Calculated properties

1. InGaZnO4 in the amorphous phase, O atom (bonded to 1 Ga and 3 Zn; 3.45 Å from the defect) at interstitial H (charge +1; as a hydroxyl; nearest metals Ga at 2.5 Å, Zn at 2.5 Å, Zn at 2.5 Å, Zn at 2.6 Å and Ga at 3.0 Å): LAK on r2SCAN geometries (remark: such values missed their lab check; a learned potential made the glass) ¹⁷O NMR quadrupolar coupling parameter C_Q -2.49 MHz